DFT results

Ag2CuZrF8 (P-1); DFT (r2SCAN); mass per unit volume 5.12 g cm⁻³; cohesive energy per atom 4.37 eV per atom
LiB (P63/mmc); DFT (r2SCAN); mass per unit volume 1.36 g cm⁻³; signed distance to the hull of all other phases (positive above) 22 meV atom⁻¹; cohesive energy per atom 4.10 eV per atom; total DOS at the Fermi energy 0.17 per eV per atom
LaMoBO6 (P2_1); r²SCAN+rVV10; mass per unit volume 3.95 g cm⁻³; signed distance to the hull of all other phases (positive above) 104 meV atom⁻¹; cohesive energy per atom 6.50 eV per atom
LaPtGa (P-62m); DFT (r2SCAN); mass per unit volume 10.30 g cm⁻³; cohesive energy per atom 5.26 eV per atom; total DOS at the Fermi energy 0.64 per eV per atom
VCr2SiB4 (Pmmm); DFT (PBE); mass per unit volume 5.52 g cm⁻³; signed distance to the hull of all other phases (positive above) 17 meV atom⁻¹; cohesive energy per atom 5.94 eV per atom; total DOS at the Fermi energy 0.37 per eV per atom
HfAuGa (P-6m2); DFT (r2SCAN); mass per unit volume 13.60 g cm⁻³; cohesive energy per atom 4.78 eV per atom; total DOS at the Fermi energy 0.29 per eV per atom
TlPrHg2Te4 (P3m1); r²SCAN+rVV10; mass per unit volume 7.33 g cm⁻³
rutile MnF2; r²SCAN+U+rVV10; mass per unit volume 3.94 g cm⁻³ [experimental value: density = 3.98 g/cm³ (given as specific gravity)]
AgCoF5 (P-1); r²SCAN+U; mass per unit volume 4.56 g cm⁻³; signed distance to the hull of all other phases (positive above) 5 meV atom⁻¹
Mn3Ga (Pm-3m); DFT (r2SCAN); mass per unit volume 6.83 g cm⁻³; cohesive energy per atom 3.26 eV per atom; total DOS at the Fermi energy 0.734 per eV per atom [experimental value: Mn3Ga (tetragonal, I4/mmm): density = 7184 kg/m³, or 7.184 g/cm³ (300 K, from X-ray cell)]
V7O6F2 (R-3m); r²SCAN+U+rVV10; mass per unit volume 5.26 g cm⁻³; signed distance to the hull of all other phases (positive above) 27 meV atom⁻¹
Lu3GaO6 (Cmc2_1); DFT (LDA); mass per unit volume 9.58 g cm⁻³